Calculated properties

[MACE-MPA-0 (machine-learned potential)] VCuPd2 in F222 (remark: doubtful: the cell and its end members may not have kept one structure): mixing energy relative to VPd3 and VCu3 in the I4/mmm structure = -37.45 meV atom⁻¹